compound & symmetry & case & method & result \\
\hline
PbCuGe2O6 & P21/c, monoclinic & temperature: 300 & r²SCAN+U & four-phonon contribution to the total scattering rate of heat-carrying phonons at room temperature (BTE, r2SCAN+U) 11.1 %; phonon mean free path at 50% cumulative lattice thermal conductivity at room temperature (BTE, r2SCAN+U) 20.7 nm \\
Ag2NiMnO4 & P2/m, monoclinic & temperature: 300 & r²SCAN+U & four-phonon contribution to the total scattering rate of heat-carrying phonons at room temperature (BTE, r2SCAN+U) 16.7 %; phonon mean free path at 50% cumulative lattice thermal conductivity at room temperature (BTE, r2SCAN+U) 39.7 nm \\
Cs3NiO3 & P-1, triclinic & temperature: 300 & r²SCAN+U & four-phonon contribution to the total scattering rate of heat-carrying phonons at room temperature (BTE, r2SCAN+U) 15.2 %; phonon mean free path at 50% cumulative lattice thermal conductivity at room temperature (BTE, r2SCAN+U) 8.4 nm \\
RaCu2O4 & P4/mnc & - & r²SCAN+U & four-phonon contribution to the total scattering rate of heat-carrying phonons at room temperature (BTE, r2SCAN+U) 15.6 % \\
vanadium dioxide & Pbca, orthorhombic & temperature: 300 & r²SCAN+U & four-phonon contribution to the total scattering rate of heat-carrying phonons at room temperature (BTE, r2SCAN+U) 2.9 %; phonon mean free path at 50% cumulative lattice thermal conductivity at room temperature (BTE, r2SCAN+U) 34.0 nm \\
Mg17CoO18 & P-3m1, trigonal & temperature: 300 & r²SCAN+U & four-phonon contribution to the total scattering rate of heat-carrying phonons at room temperature (BTE, r2SCAN+U) 8.2 %; phonon mean free path at 50% cumulative lattice thermal conductivity at room temperature (BTE, r2SCAN+U) 22.4 nm; gain in phonon thermal conductivity at room temperature with a single isotope per element (r2SCAN with a Hubbard U) 10.0 % \\
MgNiO2 & I41/amd, tetragonal & temperature: 300 & r²SCAN+U & four-phonon contribution to the total scattering rate of heat-carrying phonons at room temperature (BTE, r2SCAN+U) 5.6 %; phonon mean free path at 50% cumulative lattice thermal conductivity at room temperature (BTE, r2SCAN+U) 399.6 nm; gain in phonon thermal conductivity at room temperature with a single isotope per element (r2SCAN with a Hubbard U) 2.9 % \\
NiB4O7 & Cmcm, orthorhombic & temperature: 300 & r²SCAN+U & four-phonon contribution to the total scattering rate of heat-carrying phonons at room temperature (BTE, r2SCAN+U) 2.6 %; phonon mean free path at 50% cumulative lattice thermal conductivity at room temperature (BTE, r2SCAN+U) 175.2 nm \\
Mg4VO5 & R-3m, rhombohedral & temperature: 300 & r²SCAN+U & four-phonon contribution to the total scattering rate of heat-carrying phonons at room temperature (BTE, r2SCAN+U) 8.2 %; phonon mean free path at 50% cumulative lattice thermal conductivity at room temperature (BTE, r2SCAN+U) 25.3 nm; gain in phonon thermal conductivity at room temperature with a single isotope per element (r2SCAN with a Hubbard U) 9.3 % \\
ZnNi3O4 & Pm-3m, cubic & temperature: 300 & r²SCAN+U & four-phonon contribution to the total scattering rate of heat-carrying phonons at room temperature (BTE, r2SCAN+U) 7.6 %; phonon mean free path at 50% cumulative lattice thermal conductivity at room temperature (BTE, r2SCAN+U) 268.6 nm; gain in phonon thermal conductivity at room temperature with a single isotope per element (r2SCAN with a Hubbard U) 2.4 % \\
Ag2TiO3 & P63cm & - & r²SCAN+U & four-phonon contribution to the total scattering rate of heat-carrying phonons at room temperature (BTE, r2SCAN+U) 12.2 % \\
K2Mn3Fe2O10 & C2/m, monoclinic & temperature: 300 & r²SCAN+U & four-phonon contribution to the total scattering rate of heat-carrying phonons at room temperature (BTE, r2SCAN+U) 10.0 %; phonon mean free path at 50% cumulative lattice thermal conductivity at room temperature (BTE, r2SCAN+U) 22.4 nm \\